{"compound": "MgInGaF6", "space_group": "P312", "method": "DFT-r2SCAN", "mass-specific isochoric heat capacity at 298 K [J g⁻¹ K⁻¹]": 0.586}
{"compound": "MgBeSe2", "space_group": "Cm", "method": "DFT-r2SCAN", "calculated energy gap [eV]": 3.33}